Formula	Space group	Case	Functional	Remark	Formation energy [eV]
CrTa2S6	C2/m, No. 12	neutral S monovacancy (next to 1 Cr and 2 Ta), 36-atom supercell, referenced to the pure elements	rVV10	-	2.33
Ni14MnV	P4/mmm, No. 123	neutral Mn-on-Ni antisite (site 2 of 5), 32-atom supercell, referenced to the pure elements	N12	doubtful: it includes the strain energy of another functional's geometry	-0.23
VMg6CaO8	P4/mmm, No. 123	neutral O monovacancy (next to 1 Ca and 5 Mg), 32-atom supercell, referenced to the pure elements	BLYP	doubtful: it includes the strain energy of another functional's geometry	7.03
Ba2Pd4AuSn3	P-4m2	neutral Sn vacancy (4-fold site), 40-atom cell, from the pure elements	OFR2	doubtful: it includes the strain energy of another functional's geometry	1.68
Ga3Al3P4As2	P3m1	neutral Ga vacancy (site 1 of 3), 48-atom cell, from the pure elements	HSE	doubtful: it includes the strain energy of another functional's geometry	5.12
Rh5W	P-62m, No. 189	neutral W monovacancy, 36-atom cell, W-rich growth conditions	MS-PBEl	doubtful: it includes the strain energy of another functional's geometry	3.65
Ga2VO4	Imma, No. 74	neutral O interstitial, 28-atom supercell, referenced to the pure elements	r2SCAN+D3(BJ)	-	-0.77
NiIrCa	C2/m, No. 12	neutral Ir monovacancy, 36-atom supercell, referenced to the pure elements	PET-MAD-S 1.6 (machine-learned potential)	-	1.98
BaMg2AuZn	I4mm	neutral Mg vacancy, 25-atom cell, from the pure elements	GGA-PBEsol	-	1.16
Ga5InP6	P2, No. 3	neutral P monovacancy (next to 3 Ga and 1 In), 24-atom supercell, referenced to the pure elements	r²SCAN	-	3.17
CuRa2PoO6	Fm-3m, No. 225	neutral Po-on-Cu antisite, 40-atom supercell, referenced to the pure elements	HSE	doubtful: it includes the strain energy of another functional's geometry	-4.11
CuY2Se	R-3m, No. 166	neutral Cu monovacancy, 28-atom supercell, referenced to the pure elements	r²SCAN	-	0.43
CrV4	R-3m, No. 166	neutral vanadium monovacancy (14-fold site), 35-atom cell, V-rich growth conditions	r2SCAN+rVV10	-	3.61
Al4Ga2AsSb5	C2, No. 5	neutral Al monovacancy (next to 4 Sb), 36-atom supercell, referenced to the pure elements	r²SCAN	-	2.83
Al2ZnCuY	I4mm, No. 107	neutral Zn monovacancy, 25-atom supercell, referenced to the pure elements	GGA-PBEsol	-	1.53
Y6As3TeS2	C2/m, No. 12	neutral As monovacancy (site 1 of 2), 36-atom supercell, referenced to the pure elements	GGA-PBEsol	doubtful: it relaxed to a cell whose proportions differ from the given one's by over 8%	3.66